{"formula": "Ca2NiO3Br", "sg": "P4/nmm", "xc": "DFT (r2SCAN)", "density of states within about 0.4 eV of the Fermi level [states/eV per atom]": 0.200, "spin polarisation near the Fermi level [%]": 65.98, "largest spin moment on one atom [μB]": 0.865}
{"formula": "SrMn₂N₃", "sg": "Cmcm, orthorhombic", "xc": "DFT-PBEsol", "density of states within about 0.4 eV of the Fermi level [states/eV per atom]": 0.577}
{"formula": "Mn₂FeNi₉", "sg": "P-3m1, trigonal", "xc": "HISS", "density of states within about 0.4 eV of the Fermi level [states/eV per atom]": 0.207, "spin polarisation near the Fermi level [%]": -8.12, "largest spin moment on one atom [μB]": 4.065}
{"formula": "VNiSb", "sg": "P6₃/mmc, hexagonal", "xc": "hybrid DFT (HSE06)", "density of states within about 0.4 eV of the Fermi level [states/eV per atom]": 0.382, "spin polarisation near the Fermi level [%]": -25.48, "largest spin moment on one atom [μB]": 1.713}